Computed values

rhombohedral CsBiF₄ in R3̄m
functional: SevenNet-l3i5 (machine-learned potential)
lowest optical phonon at the zone centre (negative if imaginary): -95.88 cm⁻¹